Simulation summary

DFT-HSE06 run on In4Al2Si3O11 in #18 finished: calculated band gap = 1.9 eV
r2SCAN+rVV10 run on CsCuAl2Te4(100) slab in #46 (remark: may be polar) finished: surface energy = 0.4 J/m²